Compound & Symmetry & Theory & Volume [Å³ per atom] \\
\hline
LiNaTe6 & P3m1, #156 & r²SCAN+rVV10 & 29.3 \\